First-principles data

- BaMnOsO6 [P-31m]: PBEsol net magnetic moment μ 0.2 μB/atom